Computed values

| crystal | case | method | remark | vacuum level with the adsorbate relative to that of the adsorbate-free surface [eV] |
|---|---|---|---|---|
| HfO₂(-111) (monoclinic, hydroxylated, 2.3 terminal OH nm⁻² + 2.3 bridging OH nm⁻²) | adsorbed product of the step O-Zr(C5H5)(NMe2)2* + H2O → O-Zr(C5H5)(NMe2)(OH)* + HNMe2 (earlier: ZrCp(NMe2)3 binds at O-H and loses NMe2 as HNMe2), adsorbate coverage of 0.76 per nm² | r2SCAN on r2SCAN+rVV10 geometries | the product may have lower forms | -0.57 |